yttrium hafnium nitride (Y2HfN3) (No. 164) by DFT-HSE06 => mean density of states in a window of roughly ±0.4 eV centred on E_F 0.159 states/eV per atom
CaIrO3 (Pnma), (001) surface, 5.3 Å film by DFT-r2SCAN => vacuum work function 4.70 eV
Ag2 O6 Te1 Zn2 (No. 12), (010) facet, d_slab = 9.2 Å by DFT-HSE06 => valence band maximum below the vacuum level 5.93 eV
CdZnO2 (Cmc21) by MACE-MPA-0 (machine-learned potential) => ΔH_f -1.31 eV per atom
IrCo4Ag3 (P3m1), (11-20) surface, 5.3 Å film by DFT-PBEsol => vacuum work function 4.62 eV
Co2Pt2Ni3 (R3m) by EAM (force field) => C44 54.12 GPa, Poisson's ratio ν_H in the Hill approximation 0.357, polycrystalline longitudinal sound velocity 4.402 km s⁻¹, speed of sound (shear waves, polycrystal) 2.078 km s⁻¹, Debye temperature derived from elastic moduli 303.9 K
Hf2ZrCrN4 (Pmmm) by DFT-r2SCAN => net magnetization 0.36 μ_B/atom
Cs2 H1 K1 O8 Se2 (No. 12) by LAK (remark: doubtful: it includes the strain energy of another functional's geometry) => ΔH_f -1.43 eV per atom